Computed values

At the vdW-DF-cx level, PbO (lead monoxide) (P6_3mc) (remark: doubtful: it relaxed to a cell whose proportions differ from the given one's by over 8%) shows a relative energy vs. the Cmce polymorph of 148.0 meV/atom.
At the r2SCAN level, alpha-cristobalite SiO2 (P41212) (remark: doubtful: it includes the strain energy of another functional's geometry) shows a relative energy vs. the Cmce polymorph of -10.40 meV/atom.